Computed values

| formula | symmetry | measured | method | formation enthalpy [eV per atom] |
|---|---|---|---|---|
| K2Ge2O3 | R-3m, #166 | - | r2SCAN+rVV10 | -1.64 |
| Sr2SiO4 | Pna2_1, #33 | Sr2SiO4 (phase not stated): formation enthalpy -3.4121 eV/atom (298 K) | r2SCAN meta-GGA | -3.30 |
| ZnAl3GeN5 | P1, #1 | - | r2SCAN meta-GGA | -1.11 |
| ZrSnO3 | R-3, #148 | - | r2SCAN meta-GGA | -2.67 |
| YAl3(BO3)3(OH)3 | R3, #146 | - | r2SCAN+rVV10 | -2.75 |
| BF3 | Cmc2_1, #36 | - | r2SCAN+rVV10 | -3.01 |
| InMo3Se6 | P-62m, #189 | - | r2SCAN meta-GGA | -0.57 |
| BP7O10N6 | P1, #1 | - | r2SCAN meta-GGA | -1.57 |
| B31 NiSi | - | formation enthalpy -21.41 kcal/mol (298 K) | r2SCAN meta-GGA | -0.47 |
| TlBi3Te2I6 | C2 | - | r2SCAN+rVV10 | -0.46 |
| ThCoSi | P6_3/mmc, #194 | - | r2SCAN meta-GGA | -0.61 |
| calcite-type FeBO3 | - | - | r2SCAN+U | -2.19 |
| Na3BaCa3 | P-6m2, #187 | - | r2SCAN meta-GGA | 0.04 |
| PtBiSb | P2_13, #198 | - | r2SCAN+rVV10 | -0.39 |
| In6GaSnO12 | R-3, #148 | - | r2SCAN meta-GGA | -1.79 |
| LaMg4Pd | Pmma | - | r2SCAN meta-GGA | -0.36 |